When a 2D sheet of ThOI2 in R3m, No. 160 (4L) is calculated with HSE12, the E_vac − E_VBM is 6.5 eV.
We ran hybrid DFT (HSE06) on a (100)-oriented AgBS2 surface in P21, No. 4 (13.0 Å slab) and found that its E_vac − E_VBM is 6.4 eV.
We ran TASK on a (11-20)-oriented Cd2HgSSe2 surface in P3m1, No. 156 (4.3 Å slab) and found that its E_vac − E_VBM is 5.9 eV.
When a (001)-oriented Ca2MgO3 surface in Immm, No. 71 (4.9 Å slab) is calculated with DFT (PBEsol), the E_vac − E_VBM is 3.2 eV.
We ran HSEsol on the (010) surface of GaAl2AsSb2 in Cm (8.5 Å film) and found that its E_vac − E_VBM is 5.3 eV.
When a 2D sheet of Tl2ZrBr6 in R-3, No. 148 (3L) is calculated with hybrid DFT (HSE06), the E_vac − E_VBM is 7.3 eV.
We ran TASK on a (001)-oriented Rb2PdH2 surface in I4/mmm, No. 139 (19.0 Å slab) and found that its E_vac − E_VBM is 1.2 eV.
We ran DFT (LDA) on a (10-10)-oriented Ca2CdO3 surface in P-3m1, No. 164 (8.8 Å slab) and found that its E_vac − E_VBM is 3.5 eV.
When a (11-20)-oriented HfZr2SiC4 surface in P3m1, No. 156 (8.6 Å slab) is calculated with vdW-DF2, the E_vac − E_VBM is 3.8 eV.
When the (010) surface of Ti2N2O in Cmc21 (12.0 Å film) is calculated with N12-SX, the E_vac − E_VBM is 5.4 eV.
When a (010)-oriented Cd2HgS2Se surface in Imm2, No. 44 (6.3 Å slab) is calculated with r2SCAN+D3(BJ), the E_vac − E_VBM is 5.7 eV.
We ran DFT (LDA) on a (100)-oriented RbK2H2F surface in I4/mmm, No. 139 (7.9 Å slab) and found that its E_vac − E_VBM is 3.5 eV.
When the (001) surface of Sr2VN3 in C2/c (18.3 Å film) is calculated with DFT (LDA), the E_vac − E_VBM is 4.2 eV.
We ran WC on a (101)-oriented Ba3Lu2O6 surface in I4/mmm, No. 139 (8.4 Å slab) and found that its E_vac − E_VBM is 3.8 eV.
When a (100)-oriented NaAlSe2 surface in I4/mcm, No. 140 (7.5 Å slab) is calculated with DFT (r2SCAN), the E_vac − E_VBM is 6.5 eV.
We ran hybrid DFT (HSE06) on a (100)-oriented Ga3Al2As2Sb3 surface in I-4m2, No. 119 (6.3 Å slab) (remark: doubtful: the cells may differ in a second way, such as a distortion that only some of them made, so their differences needn't come from the stated change) and found that its E_vac − E_VBM is 5.1 eV.